{"compound": "cyclo[CH(SiH)CHCHCHCH]* -> (Cp)* + SiH* on Si/Ti-terminated Ti₅Si₃(0001)", "method": "RPBE//rev-vdW-DF2", "remark": "the program warned about an electronic state", "forward barrier E_a,fwd, referenced to the adsorbed reactant [eV]": 0.18}
{"compound": "bond scission in adsorbed CH₃CH(CH₃)O yielding CH₃CH(CH₂)O* + H* on the Si/Ti-terminated (131) plane of the C54 polymorph of TiSi₂ (Miller indices for a < b < c)", "method": "optB88-vdW//rev-vdW-DF2", "remark": "the same calculation in rev-vdW-DF2 missed its lab check", "forward barrier E_a,fwd, referenced to the adsorbed reactant [eV]": 1.37}
{"compound": "reaction HfCp2NCl* → HfCp2Cl* + N* on Hf/N-terminated HfN(100)", "method": "optB88-vdW//rev-vdW-DF2", "remark": "the same calculation in rev-vdW-DF2 missed its lab check; only an estimate, as no saddle converged", "forward barrier E_a,fwd, referenced to the adsorbed reactant [eV]": 2.54}
{"compound": "reaction IrCp(CO)2* → Ir(CO)2* + (Cp)* on Ir(111)", "method": "r²SCAN+rVV10//rev-vdW-DF2", "remark": "the same calculation in rev-vdW-DF2 missed its lab check; an adsorbate's ring lies on the surface, and has nearly left its metal", "forward barrier E_a,fwd, referenced to the adsorbed reactant [eV]": 0.41}
{"compound": "HCOOH* → HCO* + OH* step on chd-precovered Ru(0001) (1.3 chd nm⁻²)", "system": "1.59 nm² cell, chd: 1,3-cyclohexadiene", "method": "RPBE//rev-vdW-DF2", "remark": "the search may have missed a lower arrangement of the layer", "forward barrier E_a,fwd, referenced to the adsorbed reactant [eV]": 0.50}
{"compound": "reaction Mo((CH3)3CN)2(N(CH3)2)2* → Mo((CH3)3CN)2(CH3NCH2)(N(CH3)2)* + H* on Si-terminated tetragonal MoSi2(112) precovered with 19.4 Mo per nm²", "system": "1.65 nm² cell", "method": "r²SCAN+rVV10//rev-vdW-DF2", "remark": "the same calculation in rev-vdW-DF2 missed its lab check on clean surfaces' barriers; an adsorbed state may be short-lived; only an estimate, as no saddle converged", "forward barrier E_a,fwd, referenced to the adsorbed reactant [eV]": 0.27}
{"compound": "dissociation of adsorbed Si₃H₈ into adsorbed SiH₃SiH₂SiH₂ and adsorbed H on Ni-terminated δ-Ni₂Si(100), axes ordered b < a < c, at a CH₂CHCH₂ precoverage of 2.9 nm⁻²", "system": "1.05 nm² cell", "method": "rev-vdW-DF2", "remark": "this method missed its lab check on clean surfaces' barriers; the layer rearranges into a higher form than its reference, and a lower one may exist; an adsorbate has partly split; it may split as it lands", "forward barrier E_a,fwd, referenced to the adsorbed reactant [eV]": 0.35}
{"compound": "the reaction H2O2* → 2 OH* on Rh(111) precovered with 11.9 O per nm²", "system": "1.01 nm² cell", "method": "r²SCAN+rVV10//rev-vdW-DF2", "remark": "the same calculation in rev-vdW-DF2 missed its lab check on clean surfaces' barriers; the energy of spin polarization is rev-vdW-DF2's; the slab's lower magnetic state isn't used", "forward barrier E_a,fwd, referenced to the adsorbed reactant [eV]": 0.60, "reverse barrier height, E_b,rev, from products at infinite separation on the surface [eV]": 1.99}